First-principles data

Calculations on the gas-phase reaction P(SiH3)Cl2 → PCl2 + SiH3 with a collision-limit estimate on CCSD(T)//PBE0-D3(BJ) (remark: not checked against measurements) yield a log10 of an upper bound on the high-pressure rate constant in s⁻¹ (200 °C) of -9.6, a log10 of an upper bound on the high-pressure rate constant in s⁻¹ (300 °C) of -4.8 and a log10 of an upper bound on the high-pressure rate constant in s⁻¹ (400 °C) of -1.4.

With DD-r2SCAN, we obtain for a Mg dopant on an Al site (MgAl) in theta-aluminium oxide (most stable configuration of each charge state) (remark: the supercell may bias an open shell's anisotropy; not checked against measurements) a lowest principal value of the elastic dipole (positive if it expands the crystal) (charge 0) of 5.5 eV, a middle principal value of the elastic dipole (positive if it expands the crystal) (charge 0) of 9.7 eV and a highest principal value of the elastic dipole (positive if it expands the crystal) (charge 0) of 10.1 eV.

Calculations on the reaction Zr* + H(Me2amd)(g) → Zr(Me2amd)* + H* (on O) (Me2amd = N,N'-dimethylacetamidinate) at a top Zr atom (originally bonded to 6 O) on clean m-ZrO2(-111) (1.33 nm² supercell) with r2SCAN+rVV10 (remark: not checked against measurements) yield a reaction energy of the ligand's uptake of -2.08 eV.

With PBE0-D3(BJ)//ωB97X-D3(BJ), we obtain for the gas-phase dissociation Si(CH2SiMe3)F3 → SiF3 + CH2SiMe3 (remark: not checked against measurements) a bond dissociation energy at 0 K of 4.28 eV.